Task: estimate the HSE06 result for ScCu2AlO4 (space group P-3m1).
Answer: calculated minimum direct energy gap 3.635 eV

Q: What does HSE06 give for ZnHgSeTe (space group R3m, no. 160)?
A: The calculated minimum direct energy gap is 0.580 eV and the m_h* (harmonic average over directions) is 0.129 m0.

Task: estimate the LDA result for PSeCl (space group P3m1, no. 156).
Answer: calculated minimum direct energy gap 0.803 eV

Task: estimate the HSE06 result for Ga₅Sb₂As₃ (space group I4̄m2, no. 119).
Answer: calculated minimum direct energy gap 0.821 eV
When GaAs0.6Sb0.4 (alloy, F-43m) is measured, the band gap is 0.95 eV (298 K, E0 transition; flash-evaporated films and bulk samples, optical measurement).

Task: estimate the RS-DDH result for Cd₃Mg₃Se₂Te₄ (space group P3m1, no. 156) (biaxially strained by -0.5% in the (0001) plane).
Answer: calculated minimum direct energy gap 1.942 eV

Task: estimate the B3PW91 result for InPOS3 (space group P1).
Answer: calculated minimum direct energy gap 4.174 eV

Task: estimate the revPBE0 result for CdMgLi₂As₂ (space group P4̄m2, no. 115).
Answer: calculated minimum direct energy gap 2.342 eV

Q: What does mBEEF give for InScS₃ (space group P2₁/m, no. 11) (-0.75% strain applied along the [010] axis)?
A: The calculated minimum direct energy gap is 2.412 eV.

Q: What does DD-r2SCANH give for Mg2CdHgTe4 (space group P3m1) (-1% biaxial strain in the (0001) plane)?
A: The calculated minimum direct energy gap is 1.518 eV.

Q: What does DD-RSH-CAM give for SrRa₃O₄ (space group Cmmm, no. 65)?
A: The calculated minimum direct energy gap is 4.380 eV.

Task: estimate the r2SCAN+D3(BJ) result for Sn₃S₅Se (space group P3m1, no. 156).
Answer: calculated minimum direct energy gap 0.378 eV

Q: What does HSE06 give for MgGa2As2O7 (space group R32)?
A: The calculated minimum direct energy gap is 5.321 eV.

Task: estimate the HSE06 result for GaAl2B2As5 (space group R3m).
Answer: calculated minimum direct energy gap 1.001 eV

Task: estimate the DD-r2SCANH result for SrSe3 (space group P-421m) (on the lattice of SrS3).
Answer: calculated minimum direct energy gap 1.982 eV

Task: estimate the HSE12 result for Sn₂Pb₂CdTe₅ (space group Imm2, no. 44) (remark: doubtful).
Answer: calculated minimum direct energy gap 0.984 eV

Q: What does B1WC give for magnesium carbonate (space group P321, no. 150) (+1% strain applied along the [0001] axis)?
A: The calculated minimum direct energy gap is 6.896 eV.

Q: What does HISS give for BiSb₃S₄Te₂ (space group Cm, no. 8) (-2% strain applied along the [010] axis)?
A: The calculated minimum direct energy gap is 1.033 eV.

Q: What does LDA give for aluminum orthoniobate (space group P2/c, no. 13)?
A: The calculated minimum direct energy gap is 3.356 eV.

Task: estimate the LDA result for CsK3Au2P2 (space group Pm).
Answer: calculated minimum direct energy gap 0.753 eV

Task: estimate the N12-SX result for AgCdI3 (space group C2/m).
Answer: calculated minimum direct energy gap 2.525 eV

Q: What does HISS give for zinc metasilicate ilmenite?
A: The calculated minimum direct energy gap is 7.401 eV.

Q: What does r2SCAN give for Mg2STe (space group R3m) (+1.5% biaxial strain in the (0001) plane)?
A: The calculated minimum direct energy gap is 2.136 eV.

Q: What does HSE06+D3(BJ) give for Sn₄SiS₄Se₆ (space group P3m1, no. 156)?
A: The calculated minimum direct energy gap is 1.442 eV.

Task: estimate the AM05 result for ZnNa₂SiSe₄ (space group I4̄, no. 82).
Answer: calculated minimum direct energy gap 2.285 eV

Q: What does HSE06 give for ScAlN2 (space group P4/mmm) (+2.4% biaxial strain in the (001) plane)?
A: The calculated minimum direct energy gap is 1.872 eV.

Task: estimate the DD-PBE0 result for LuNaPo₂ (space group R3̄m, no. 166) (+2.4% strain applied along the [112̄0] axis).
Answer: calculated minimum direct energy gap 1.895 eV

Q: What does rSCAN give for PbZrO₄ (space group I4̄m2, no. 119)?
A: The calculated minimum direct energy gap is 2.350 eV.

Q: What does HSE06+D3(BJ) give for Janus SnSSe (space group P3m1)?
A: The calculated minimum direct energy gap is 2.226 eV.

Task: estimate the HSE06 result for Mg4ZnO5 (space group R-3m) (at 3 GPa).
Answer: calculated minimum direct energy gap 5.450 eV

Q: What does PBEsol give for AlInN₂ (space group R3m, no. 160) (biaxially strained by +0.8% in the (101̄0) plane)?
A: The calculated minimum direct energy gap is 0.712 eV.
Measurements on Al0.5In0.5N (alloy, wurtzite, P63mc) find an optical gap of 2.56 eV (film, sputtered on sapphire, degenerate n-type 10^20-10^21 cm-3, Burstein-Moss shifted).

Task: estimate the LDA result for Pb₃GeO₆ (space group R3̄, no. 148) (lattice parameters set to Pb₃SnO₆ values).
Answer: calculated minimum direct energy gap 0.884 eV

Task: estimate the DD-r2SCANH result for AlIn₂N₃ (space group P3̄m1, no. 164).
Answer: calculated minimum direct energy gap 2.462 eV